## Na4Li2Cu4SiTe7 (space group C2221), (310) surface
DFT (r2SCAN) results
surface energy: 0.24 J/m²

## TiO2 (space group I-42d), (101) surface
DFT (r2SCAN) results
remark: perhaps lowered by a distortion
surface energy: 1.32 J/m²
observed: TiO2 (rutile, P42/mnm): mean surface energy 2.2 J/m² (surface enthalpy)

## (11-22)-oriented Cd<sub>2</sub>La surface (space group P6/mmm)
DFT (r2SCAN) results
remark: perhaps lowered by a distortion
surface energy: 0.81 J/m²

## (105)-oriented Rh<sub>5</sub>Co<sub>2</sub>Fe<sub>13</sub> surface (space group I4/mmm)
DFT (r2SCAN) results
surface energy: 2.62 J/m²

## (01-13)-oriented Ga<sub>2</sub>Fe<sub>6</sub>Nb<sub>3</sub>Zr surface (space group P3m1)
DFT (r2SCAN) results
surface energy: 2.43 J/m²

## (11-24)-oriented FeCaLiF<sub>6</sub> surface (space group P-31c)
DFT (r2SCAN) results
surface energy: 0.62 J/m²

## C5H4 (space group Cm), (100) surface
r²SCAN+rVV10 results
surface energy: 0.09 J/m²

## (10-1)-oriented Rb<sub>3</sub>K<sub>11</sub>Se<sub>3</sub>P<sub>4</sub>O<sub>16</sub> surface (space group P1)
DFT (r2SCAN) results
remark: may be polar
surface energy: 0.33 J/m²